Simulation summary

formula; case; functional; remark; lg(r_net / s⁻¹) per site, competing pathways excluded, T = 150 °C; lg(r_net / s⁻¹) per site, competing pathways excluded, T = 250 °C; lg(r_net / s⁻¹) per site, competing pathways excluded, T = 350 °C
OH-terminated amorphous SiO2 (4.1 OH nm⁻²); "reaction O-H* + Ru(EtCp)(dmpd) → O-Ru(EtCp)* + Hdmpd (Ru(EtCp)(dmpd) = (2,4-dimethylpentadienyl)(ethylcyclopentadienyl)ruthenium) at a full inhibitor layer of acetic acid (bound by AcOH + OH* → C2H3O2* + H2O; 3.4 per nm²), 1.45 nm² cell, gas at 10 Pa"; transition-state theory on HSE06-D3(BJ)//r²SCAN+rVV10; "not checked against measurements; crowded by its periodic images; from a constrained structure, not a true saddle; one patch of a glass that a learned potential made; the slab has a lower form; with estimated vibrations"; -15.5; -12.8; -11.0